Simulation summary

r²SCAN predicts that S migration by the interstitial mechanism in Ta2N in P-31m (at rest S takes a site of N and pushes that atom out, at the highest saddle for diffusion within the (001) plane, S next to 6 Ta and 2 N, host Ta displaced off the lattice sites) has a lower vibrational energy ħω of S perpendicular to the migration path (host atoms fixed) of 23 meV and a vibrational quantum of S for the higher of two modes orthogonal to the reaction coordinate (rigid host) of 79 meV. r²SCAN gives S_i in tetragonal RuO2 in P4_2/mnm, no. 136 (ground-state interstitial configuration, 3 O nearest neighbours of S, Ru host atoms displaced from ideal positions) (remark: run without spin, though r2SCAN would give the crystal moments) a ħω_min of the three S normal modes (frozen host) of 75 meV, an intermediate ħω of the three localized S modes in a rigid host lattice of 82 meV and a highest of the three localised-mode energies of sulfur (frozen host) of 85 meV.